DFT results

According to HSE06, As on Ga's site next to a vacancy of Ga in zinc-blende GaAs [F-43m] (charge 0, spin 1/2, about C1 symmetry, nucleus: As with 3 Ga at 2.43 to 2.46 Å, with the most spin) (remark: probably depends on the cell's size; rough, as it's sensitive to the k-mesh) has a quadrupole coupling eQVzz/h of ⁷⁵As of 91.2 MHz and a field-gradient asymmetry η of 0.14.